Calculated properties

rhombohedral LiFePb2O6 (space group R3, no. 146), neutral lead-on-iron antisite (PbFe), simulation box of 40 atoms by r²SCAN -> average DOS within approximately ±0.4 eV of the Fermi level 0.200 states/eV per atom, DOS spin polarization near EF -41.10 %, total magnetization of the cell 3.565 μB, maximum local spin moment 1.364 μB
tetragonal Ti2MnRh2CuGa2 (space group P-4m2, no. 115), neutral vacant copper site (VCu), 32-atom supercell, referenced to the pure elements by SevenNet-0 (machine-learned potential) -> energy of formation 0.02 eV
orthorhombic CaAg2Ga (space group Pnma, no. 62) by r2SCAN+rVV10 -> calculated energy band gap 0.00 eV
hexagonal LaNiSb (space group P6_3/mmc, no. 194), lead atom occupying an antimony lattice site (PbSb), 1 out of 8 by DFT-LDA (remark: doubtful: it includes the strain energy of another functional's geometry) -> substitution energy 1.46 eV
trigonal Ti2CF2 (space group P-3m1, no. 164), neutral fluorine interstitial (F_i), simulation box of 35 atoms by SG4 -> average DOS within approximately ±0.4 eV of the Fermi level 0.319 states/eV per atom
hexagonal EuCdSn (space group P6_3mc, no. 186), gallium atom occupying a tin lattice site (GaSn), 1 out of 12 by BEEF-vdW -> DOS spin polarization near EF 93.98 %, total magnetization of the cell 83.94 μB, maximum local spin moment 6.634 μB
hexagonal Sc4InBiN2 (space group P-6m2, no. 187), neutral vacant indium site (VIn), simulation box of 32 atoms by HSE -> average DOS within approximately ±0.4 eV of the Fermi level 0.434 states/eV per atom
HfZr5In6 (space group Immm), (001) surface, 19.8 Å film by HSE -> calculated energy band gap 0.00 eV
orthorhombic CaNbO3(001) slab, slab thickness = 8.2 Å by BLYP (remark: doubtful: it includes the strain energy of another functional's geometry) -> specific surface energy 1.02 J m-2
tetragonal Zr4ZnGa (space group I422, no. 97), tin atom occupying a gallium lattice site (SnGa), 1 out of 4 by PET-OMAD-S (machine-learned potential) -> substitution energy -0.03 eV
pyrite-type SnO2 (space group Pa-3), Pb substituting for Sn, 1 in 8 by GGA-PBEsol -> substitution energy 2.54 eV
trigonal RuRhCoAl(11-20) slab (space group P3m1, no. 156), slab thickness = 6.8 Å by r²SCAN -> net magnetization 0.83 μ_B/atom
tetragonal Hf2Ni2AlSb (space group I-42d, no. 122) by HISS+SOC -> electron band mass 0.38 m_e
Nb2MoNi (space group P4/mmm), V substituting for Nb, 1 in 16 by SevenNet-l3i5 (machine-learned potential) (remark: doubtful: the result may have an error that comes from the set-up or the analysis) -> substitution energy -0.22 eV
InAlTe2 (space group R3m) by PET-OMAD-S (machine-learned potential) -> lowest optical phonon frequency at Γ (imaginary shown as negative) 59.21 cm⁻¹
L10 VIr (space group P4/mmm, no. 123) by GGA-PBEsol -> average DOS within approximately ±0.4 eV of the Fermi level 1.069 states/eV per atom
hexagonal Sc10In3Te3 (space group P-62m, no. 189), gallium atom occupying an indium lattice site (GaIn), 1 out of 6 by GGA-PBEsol -> average DOS within approximately ±0.4 eV of the Fermi level 0.844 states/eV per atom
tetragonal ZrIn2Al (space group I4/mmm, no. 139), zinc atom occupying an aluminum lattice site (ZnAl), 1 out of 9 by HSE -> average DOS within approximately ±0.4 eV of the Fermi level 0.301 states/eV per atom
Ge2PtS2Te2, neutral Ge vacancy in a sheet, 35-atom cell, from the pure elements by GGA-PBEsol -> energy of formation 2.57 eV
orthorhombic La2Cu2Ga(100) slab (space group Immm, no. 71), slab thickness = 4.3 Å by r²SCAN -> average distance from each atom to its closest neighbor 2.637 angstrom, geometric slab thickness excluding atomic radii 2.501 angstrom, shortest interatomic distance d_min 2.321 angstrom
triclinic Ca3Au8Sn3 (space group P-1, no. 2), neutral gold-on-tin antisite (AuSn) (8-fold site), simulation box of 28 atoms by HSE12s -> average DOS within approximately ±0.4 eV of the Fermi level 0.322 states/eV per atom
cubic PuRh3(111) slab (space group Pm-3m, no. 221), slab thickness = 9.1 Å by rev-vdW-DF2 (remark: doubtful: it includes the strain energy of another functional's geometry) -> specific surface energy 2.22 J m-2
rhombohedral CsAuF6 (space group R-3, no. 148) by GGA-PBEsol -> volume per atom 18.3 A^3/atom
cubic PdAsS(001) slab (space group P2_13, no. 198), slab thickness = 11.8 Å by r²SCAN -> valence band maximum below the vacuum level 5.16 eV